Task: estimate the PET-MAD-S 1.6 (machine-learned potential) result for Zn₆AgTi (P4/mmm, no. 123).
Answer: Hill-averaged shear modulus G_H 38.82 GPa, isotropic Young's modulus in the Voigt–Reuss–Hill (VRH) scheme 102.3 GPa, stiffness matrix element C11 145.4 GPa, stiffness matrix element C12 57.81 GPa, stiffness matrix element C13 80.04 GPa and stiffness matrix element C33 116.0 GPa

Q: What does PET-OMat-S (machine-learned potential) give for Nb3Ge2 (P4/mbm)?
A: The Hill-averaged shear modulus G_H is 62.60 GPa, the isotropic Young's modulus in the Voigt–Reuss–Hill (VRH) scheme is 167.7 GPa, the stiffness matrix element C11 is 226.2 GPa, the stiffness matrix element C12 is 182.6 GPa, the stiffness matrix element C13 is 127.1 GPa and the stiffness matrix element C33 is 243.7 GPa.

Q: What does MACE-MPA-0 (machine-learned potential) give for Fe₈Ti₃Mg (R3m, no. 160)?
A: The Hill-averaged shear modulus G_H is 75.10 GPa, the isotropic Young's modulus in the Voigt–Reuss–Hill (VRH) scheme is 193.6 GPa, the stiffness matrix element C11 is 261.4 GPa, the stiffness matrix element C12 is 102.5 GPa, the stiffness matrix element C13 is 94.80 GPa and the stiffness matrix element C33 is 267.6 GPa.

Q: What does MACE-MPA-0 (machine-learned potential) give for ZnAu₄Hf (C2/m, no. 12)?
A: The Hill-averaged shear modulus G_H is 38.02 GPa, the isotropic Young's modulus in the Voigt–Reuss–Hill (VRH) scheme is 104.7 GPa, the VRH Poisson's ratio is 0.377, the speed of sound (longitudinal, polycrystalline) is 3.479 km/s, the isotropic aggregate V_S is 1.546 km/s and the Debye temperature derived from elastic moduli is 198.4 K.

Task: estimate the PET-OMat-S (machine-learned potential) result for Co₃Al₃Ti₂ (R-3m, no. 166).
Answer: Hill-averaged shear modulus G_H 76.94 GPa, isotropic Young's modulus in the Voigt–Reuss–Hill (VRH) scheme 194.8 GPa, stiffness matrix element C11 255.3 GPa, stiffness matrix element C12 74.25 GPa, stiffness matrix element C13 82.10 GPa and stiffness matrix element C33 260.1 GPa

Q: What does Stillinger-Weber (force field) give for Zn₃STe₂ (C222, no. 21) (remark: doubtful: it relaxed to a cell whose proportions differ from the given one's by over 8%)?
A: The Hill-averaged shear modulus G_H is 18.25 GPa, the isotropic Young's modulus in the Voigt–Reuss–Hill (VRH) scheme is 51.57 GPa, the VRH Poisson's ratio is 0.413, the speed of sound (longitudinal, polycrystalline) is 4.689 km/s, the isotropic aggregate V_S is 1.806 km/s and the Debye temperature derived from elastic moduli is 211.7 K.

Measurements on Ta0.5Nb0.5W0.5Mo0.5 (Im-3m) find a Young's modulus of 220 GPa (296 K, from compression stress-strain curve, compression test).
Task: estimate the PET-OMat-S (machine-learned potential) result for ordered Ta₀.₅Nb₀.₅W₀.₅Mo₀.₅ (P-43m, no. 215).
Answer: Hill-averaged shear modulus G_H 59.76 GPa, isotropic Young's modulus in the Voigt–Reuss–Hill (VRH) scheme 164.7 GPa, ω_max(Γ) of the simulation cell 236.9 cm^-1, ΔE relative to the F-43m configuration -0.690 meV atom⁻¹, VRH Poisson's ratio 0.378 and speed of sound (longitudinal, polycrystalline) 4.747 km/s

Task: estimate the PET-OMat-S (machine-learned potential) result for Pt₄GeS₅ (R-3m, no. 166).
Answer: Hill-averaged shear modulus G_H 30.50 GPa, isotropic Young's modulus in the Voigt–Reuss–Hill (VRH) scheme 83.99 GPa, stiffness matrix element C11 160.3 GPa, stiffness matrix element C12 96.36 GPa, stiffness matrix element C13 99.56 GPa and stiffness matrix element C33 122.9 GPa

Task: estimate the PET-OMAD-S (machine-learned potential) result for HfZr2N2 (Immm).
Answer: Hill-averaged shear modulus G_H 94.39 GPa, isotropic Young's modulus in the Voigt–Reuss–Hill (VRH) scheme 241.9 GPa, VRH Poisson's ratio 0.282, speed of sound (longitudinal, polycrystalline) 5.809 km/s, isotropic aggregate V_S 3.203 km/s and Debye temperature derived from elastic moduli 440.5 K

Task: estimate the DFT (PBEsol) result for ordered Zn₀.₅Hg₀.₅S₀.₂₅Se₀.₇₅ (P3m1, no. 156) (with the lattice vectors of Cd₂Hg₂SSe₃).
Answer: Hill-averaged shear modulus G_H 19.74 GPa, isotropic Young's modulus in the Voigt–Reuss–Hill (VRH) scheme 49.33 GPa, stiffness matrix element C11 57.49 GPa, stiffness matrix element C12 21.06 GPa, stiffness matrix element C13 15.68 GPa and stiffness matrix element C33 76.41 GPa

Q: What does MACE-MPA-0 (machine-learned potential) give for Cu₂GeTe₃ (Cm, no. 8) (Cm ordered phase)?
A: The Hill-averaged shear modulus G_H is 13.63 GPa, the isotropic Young's modulus in the Voigt–Reuss–Hill (VRH) scheme is 36.87 GPa, the ω_max(Γ) of the simulation cell is 194.1 cm^-1, the ΔE relative to the Imm2 configuration is 30.13 meV atom⁻¹, the VRH Poisson's ratio is 0.352 and the speed of sound (longitudinal, polycrystalline) is 3.220 km/s.

Q: What does MACE-MPA-0 (machine-learned potential) give for OsZr₂Si₂ (C2/m, no. 12)?
A: The Hill-averaged shear modulus G_H is 91.83 GPa, the isotropic Young's modulus in the Voigt–Reuss–Hill (VRH) scheme is 235.3 GPa, the VRH Poisson's ratio is 0.281, the speed of sound (longitudinal, polycrystalline) is 6.024 km/s, the isotropic aggregate V_S is 3.324 km/s and the Debye temperature derived from elastic moduli is 427.7 K.

Q: What does PET-OMAD-S (machine-learned potential) give for Ag₆Au₂As (Immm, no. 71)?
A: The Hill-averaged shear modulus G_H is 29.69 GPa, the isotropic Young's modulus in the Voigt–Reuss–Hill (VRH) scheme is 82.09 GPa, the VRH Poisson's ratio is 0.383, the speed of sound (longitudinal, polycrystalline) is 3.579 km/s, the isotropic aggregate V_S is 1.561 km/s and the Debye temperature derived from elastic moduli is 204.5 K.

Q: What does MACE-MPA-0 (machine-learned potential) give for Ag₂KAsO₄ (I222, no. 23)?
A: The Hill-averaged shear modulus G_H is 17.87 GPa, the isotropic Young's modulus in the Voigt–Reuss–Hill (VRH) scheme is 47.60 GPa, the VRH Poisson's ratio is 0.332, the speed of sound (longitudinal, polycrystalline) is 3.784 km/s, the isotropic aggregate V_S is 1.898 km/s and the Debye temperature derived from elastic moduli is 249.1 K.

Q: What does PET-MAD-S 1.6 (machine-learned potential) give for Sn₂PdBa (Cmcm, no. 63)?
A: The Hill-averaged shear modulus G_H is 17.08 GPa, the isotropic Young's modulus in the Voigt–Reuss–Hill (VRH) scheme is 45.95 GPa, the VRH Poisson's ratio is 0.345, the speed of sound (longitudinal, polycrystalline) is 3.175 km/s, the isotropic aggregate V_S is 1.542 km/s and the Debye temperature derived from elastic moduli is 170.3 K.

Task: estimate the SOGGA11 result for Ru₂SrS₆ (P-31m, no. 162).
Answer: Hill-averaged shear modulus G_H 47.92 GPa, isotropic Young's modulus in the Voigt–Reuss–Hill (VRH) scheme 122.5 GPa, stiffness matrix element C11 172.2 GPa, stiffness matrix element C12 92.67 GPa, stiffness matrix element C13 51.91 GPa and stiffness matrix element C33 121.1 GPa

Q: What does PET-OMAD-S (machine-learned potential) give for SrPbCr2O8 (I-4m2)?
A: The Hill-averaged shear modulus G_H is 18.62 GPa, the isotropic Young's modulus in the Voigt–Reuss–Hill (VRH) scheme is 50.72 GPa, the stiffness matrix element C11 is 104.7 GPa, the stiffness matrix element C12 is 19.11 GPa, the stiffness matrix element C13 is 39.61 GPa and the stiffness matrix element C33 is 166.8 GPa.

Q: What does DFT (PBEsol) give for LiSbSe2 (R-3m) (on the lattice of InSbSe2)?
A: The Hill-averaged shear modulus G_H is 11.94 GPa, the isotropic Young's modulus in the Voigt–Reuss–Hill (VRH) scheme is 29.70 GPa, the stiffness matrix element C11 is 57.74 GPa, the stiffness matrix element C12 is 12.27 GPa and the stiffness matrix element C13 is 3.35 GPa.

Task: estimate the DFT (PBEsol) result for PtCoMnNb (Pmmm, no. 47).
Answer: Hill-averaged shear modulus G_H 132.7 GPa, isotropic Young's modulus in the Voigt–Reuss–Hill (VRH) scheme 334.7 GPa, VRH Poisson's ratio 0.261, speed of sound (longitudinal, polycrystalline) 5.698 km/s, isotropic aggregate V_S 3.241 km/s and Debye temperature derived from elastic moduli 453.8 K

Q: What does PET-OMat-S (machine-learned potential) give for C₄H₁₄F₂CoN₂O₆ (P2₁/c, no. 14)?
A: The Hill-averaged shear modulus G_H is 5.50 GPa, the isotropic Young's modulus in the Voigt–Reuss–Hill (VRH) scheme is 14.53 GPa, the VRH Poisson's ratio is 0.321, the speed of sound (longitudinal, polycrystalline) is 3.435 km/s, the isotropic aggregate V_S is 1.763 km/s and the Debye temperature derived from elastic moduli is 280.9 K.

Task: estimate the PET-OMAD-S (machine-learned potential) result for ordered Rb₂K₀.₅Na₀.₅As (P-6m2, no. 187).
Answer: Hill-averaged shear modulus G_H 7.12 GPa, isotropic Young's modulus in the Voigt–Reuss–Hill (VRH) scheme 18.24 GPa, stiffness matrix element C11 24.54 GPa, stiffness matrix element C12 12.08 GPa, stiffness matrix element C13 7.01 GPa and stiffness matrix element C33 24.11 GPa

Task: estimate the PET-MAD-S 1.6 (machine-learned potential) result for ordered AuAlSe₀.₅S₁.₅ (C2, no. 5).
Answer: Hill-averaged shear modulus G_H 19.51 GPa, isotropic Young's modulus in the Voigt–Reuss–Hill (VRH) scheme 50.86 GPa, VRH Poisson's ratio 0.303, speed of sound (longitudinal, polycrystalline) 3.398 km/s, isotropic aggregate V_S 1.806 km/s and Debye temperature derived from elastic moduli 215.7 K

Q: What does SevenNet-0 (machine-learned potential) give for Ga₇Pd₂Sc (I4/mmm, no. 139)?
A: The Hill-averaged shear modulus G_H is 15.19 GPa, the isotropic Young's modulus in the Voigt–Reuss–Hill (VRH) scheme is 42.92 GPa, the stiffness matrix element C11 is 113.0 GPa, the stiffness matrix element C12 is 54.90 GPa, the stiffness matrix element C13 is 76.44 GPa and the stiffness matrix element C33 is 101.4 GPa.

Q: What does SevenNet-l3i5 (machine-learned potential) give for LiCu3 (Pm-3m) (on the lattice of AuCu3)?
A: The Hill-averaged shear modulus G_H is 24.52 GPa, the isotropic Young's modulus in the Voigt–Reuss–Hill (VRH) scheme is 63.87 GPa, the stiffness matrix element C11 is 73.15 GPa, the stiffness matrix element C12 is 44.09 GPa, the stiffness matrix element C44 is 34.83 GPa and the VRH Poisson's ratio is 0.302.

Q: What does PET-MAD-S 1.6 (machine-learned potential) give for ordered SrZn₁.₅Cd₂.₅ (P-4m2, no. 115)?
A: The Hill-averaged shear modulus G_H is 17.37 GPa, the isotropic Young's modulus in the Voigt–Reuss–Hill (VRH) scheme is 46.24 GPa, the stiffness matrix element C11 is 72.17 GPa, the stiffness matrix element C12 is 21.28 GPa, the stiffness matrix element C13 is 41.10 GPa and the stiffness matrix element C33 is 60.75 GPa.

Q: What does PET-OMAD-S (machine-learned potential) give for ZnTa₂C (R-3m, no. 166)?
A: The Hill-averaged shear modulus G_H is 99.92 GPa, the isotropic Young's modulus in the Voigt–Reuss–Hill (VRH) scheme is 253.4 GPa, the stiffness matrix element C11 is 339.1 GPa, the stiffness matrix element C12 is 93.98 GPa, the stiffness matrix element C13 is 124.2 GPa and the stiffness matrix element C33 is 277.0 GPa.

Task: estimate the DFT (r2SCAN) result for Rb2CaHgF6 (Fm-3m).
Answer: Hill-averaged shear modulus G_H 19.68 GPa, isotropic Young's modulus in the Voigt–Reuss–Hill (VRH) scheme 53.04 GPa, stiffness matrix element C11 102.7 GPa, stiffness matrix element C12 35.52 GPa and stiffness matrix element C44 13.55 GPa

Q: What does EAM (force field) give for Ag₇Mo (I4/mmm, no. 139) (remark: not the ground state)?
A: The Hill-averaged shear modulus G_H is 31.98 GPa, the isotropic Young's modulus in the Voigt–Reuss–Hill (VRH) scheme is 86.68 GPa, the ω_max(Γ) of the simulation cell is 185.2 cm^-1, the VRH Poisson's ratio is 0.355, the speed of sound (longitudinal, polycrystalline) is 3.719 km/s and the isotropic aggregate V_S is 1.762 km/s.

Experimentally, SiO2 (amorphous, fused quartz) has a Young's modulus of 72.4 GPa. Experimentally, SiO2 (amorphous, glass) has a shear modulus of 31 GPa.
Q: What does r2SCAN+D3(BJ) give for SiO₂ (P-3m1, no. 164)?
A: The Hill-averaged shear modulus G_H is 65.57 GPa, the isotropic Young's modulus in the Voigt–Reuss–Hill (VRH) scheme is 161.4 GPa, the stiffness matrix element C11 is 552.2 GPa, the stiffness matrix element C12 is 123.0 GPa and the stiffness matrix element C13 is 7.60 GPa.

Task: estimate the PET-MAD-S 1.6 (machine-learned potential) result for Au₄Pd₂Ti (C2/m, no. 12).
Answer: Hill-averaged shear modulus G_H 43.08 GPa, isotropic Young's modulus in the Voigt–Reuss–Hill (VRH) scheme 117.2 GPa, VRH Poisson's ratio 0.360, speed of sound (longitudinal, polycrystalline) 3.613 km/s, isotropic aggregate V_S 1.687 km/s and Debye temperature derived from elastic moduli 222.4 K

Task: estimate the PET-OMAD-S (machine-learned potential) result for GaZn₄Pt₂Si (P-6m2, no. 187).
Answer: Hill-averaged shear modulus G_H 42.24 GPa, isotropic Young's modulus in the Voigt–Reuss–Hill (VRH) scheme 114.5 GPa, stiffness matrix element C11 219.3 GPa, stiffness matrix element C12 138.0 GPa, stiffness matrix element C13 65.00 GPa and stiffness matrix element C33 221.5 GPa

Q: What does DFT (PBEsol) give for YbCsBr₃ (Pm-3m, no. 221)?
A: The Hill-averaged shear modulus G_H is 14.04 GPa, the isotropic Young's modulus in the Voigt–Reuss–Hill (VRH) scheme is 35.58 GPa, the stiffness matrix element C11 is 59.61 GPa, the stiffness matrix element C12 is 8.46 GPa, the stiffness matrix element C44 is 9.17 GPa and the VRH Poisson's ratio is 0.268.